Computed values

Q: What does DFT-r2SCAN give for a Ga atom (bonded to 5 O; 3.58 Å from the defect) at an O vacancy holding two H (charge +2; as one H on metal and a hydroxyl; the missing O was bonded to 2 In and 2 Zn; nearest metals Zn at 1.7 Å, Zn at 1.9 Å, In at 2.9 Å, In at 3.4 Å and Ga at 3.5 Å) in amorphous InGaZnO4 (cooled at 270 K/ps) (remark: not checked against measurements; a learned potential made the glass; includes a lasting rearrangement of the glass; without the cell's charged background, about 0.2 eV higher per unit of positive charge; with the core hole its sign may differ)?
A: The initial-state Ga 1s binding-energy shift (relative to its element's mean in the defect-free film) is -0.25 eV and the initial-state Ga 1s binding-energy shift (relative to the same atom without the defect) is 0.02 eV.